r2SCAN meta-GGA predicts that Sn2Ge5 [Cm] has a lattice constant a of 7.286 Å, a lattice constant b of 12.62 Å and a lattice constant c of 24.16 Å.